GeNb2SiSb2 (P-4m2, #115) by r2SCAN+D3(BJ) -> DOS within ~0.2 eV of E_F 0.173 states/eV per atom
HfPtPdAg (I-4m2) by AM05 -> DOS within ~0.2 eV of E_F 0.339 states/eV per atom, average band velocity magnitude at E_F 5.889 10⁵ m/s
delafossite AgGaO2 (R-3m, #166), +2.25% shear strain between [1-100] and [11-20] by PBEsol -> ⟨d_NN⟩ 2.009 Å, shortest Ag–neighbor distance in the first coordination shell 2.084 Å, longest center-to-vertex distance in the Ag coordination polyhedron 2.084 Å
In2GaAs2P (Cm, #8) by PBEsol (remark: without LO-TO splitting) -> ω_max(Γ) 340 cm-1
SrMg2AsBi (P3m1, #156) by r²SCAN -> wavenumber of the lowest-lying optical phonon at the Brillouin zone centre (negative if imaginary) 78.45 cm-1, orientation-averaged phonon thermal conductivity at 300 K 3.789 W/m-K, κ_ph(300 K) perpendicular to the c axis 4.037 W/m-K, lattice thermal conductivity in the c direction at 300 K 3.294 W/m-K, orientation-averaged phonon thermal conductivity at 300 K for isotopically pure material 3.814 W/m-K
La2GaSi3 (Pmm2, #25) by mBEEF -> volume 21.7 Å³ per atom
Ga2Al2PSb3 (Pmm2, #25), on the lattice of Ga2Al2PAs3 by r2SCAN+D3(BJ)-ATM -> theoretical band gap 0.37 eV
SnSi3Ge4 (P3m1, #156) by r²SCAN -> lattice parameter along the a axis 4.013 Å, lattice constant c 13.25 Å, ρ_calc 4.435 g/cc, ⟨d_NN⟩ 2.441 Å, shortest Si–neighbor distance in the first coordination shell 2.410 Å, longest center-to-vertex distance in the Si coordination polyhedron 2.605 Å
AgSbS2 (Pnma, #62) by HSE06+D3(BJ) -> E_form -0.32 eV/atom [observed: AgSbS2 (phase not stated): formation enthalpy -103 kJ/mol (298 K, EMF)]
Rb2GeF2Cl4 (I4/mmm, #139) by HSE06 (remark: doubtful: it includes the strain energy of another functional's geometry) -> E_form -1.93 eV/atom
HgAlSCl (P3m1, #156) by vdW-DF3-opt2 (remark: without LO-TO splitting) -> ω_max(Γ) 577 cm-1
Cu4TiTe4 (I-42m, #121), at 4 GPa by PET-OMAD-S (machine-learned potential) -> volume 21.8 Å³ per atom